Calculated properties

gaseous RhF6, from the crystal with space group Pnma, 4 formula units per primitive cell, hypothetical packing copied from the Ir analogue by r²SCAN on geometries relaxed in each spin -> energy of the S = 1/2 state relative to the S = 3/2 state 44 kJ/mol